Computed values

interstitial H in a-InGaZnO₄ at a reduced density of 4.75 g/cm³ (Δμ = 0 relative to ½H₂, EF = CBM, sample 4 with 168 atoms) was studied in r2SCAN meta-GGA (remark: a learned potential made the glass; the activation energy is too high, to judge by measurements), where its sum of the lowest formation energy and the long-range migration barrier, charge +1 equals 0.07 eV.